Simulation summary

aqueous conversion of [CeCl2(H2O)6]²⁺ (square antiprismatic, singlet) to [CeCl2(H2O)7]²⁺ (tricapped trigonal prismatic, singlet), reaction balanced with liquid water | PBE0-D3(BJ)/SMD//B3LYP-D4 with no outer waters (remark: not checked against measurements) | change in standard Gibbs free energy at 25 °C: 14.1 kJ/mol
the aqueous conversion of [CoF3(H2O)3]⁻ (octahedral, quartet) to [CoF3(H2O)2]⁻ (trigonal bipyramidal, quartet), balanced by liquid water | ωB97M-V/SMD//B3LYP-D4 with 12 explicit outer waters and a learned potential's vibrations (remark: not checked against measurements; unsure by about 10 kJ/mol) | change in standard Gibbs free energy at 25 °C: 35.0 kJ/mol
the aqueous conversion of [Ru(C2H7NO)2(H2O)2]³⁺ (octahedral, doublet, ligand bound by 2 alcohol OH and 2 amine N, protonated at coordinated alcohol O ×2) to [Ru(C2H7NO)2(H2O)4]³⁺ (octahedral, doublet, ligand bound by 2 amine N, protonated at alcohol O ×2), balanced by liquid water; ligand, in any protonation state: ethanolamine | ωB97M-V/SMD//B3LYP-D4 with 12 explicit outer waters and a learned potential's vibrations (remark: not checked against measurements; unsure by about 10 kJ/mol; a structure keeps a stray imaginary mode) | change in standard Gibbs free energy at 25 °C: 38.0 kJ/mol
aqueous conversion of [Ni(OH)3(H2O)3] (octahedral, doublet) to [Ni(OH)3(H2O)2] (trigonal bipyramidal, quartet), reaction balanced with liquid water | ωB97M-V/SMD//B3LYP-D4 with no outer waters (remark: not checked against measurements) | change in standard Gibbs free energy at 25 °C: 6.8 kJ/mol